First-principles data

With r2SCAN+rVV10, we obtain for tris(acetylacetonato)rhodium adsorbed on a full inhibitor layer of aniline (bound by aniline → C6H6N* + ½ H2; 1.9 per nm²) on clean ruthenium (0001) surface (cell footprint 1.57 nm²) a shortest adsorbate–surface H–Ru distance (H of the adsorbate, Ru of the surface) of 2.60 angstrom, a precursor Rh height relative to the top of the undisturbed layer (highest heavy atom) of 3.9 angstrom and a net Bader charge of the adsorbed molecule of -0.06 e.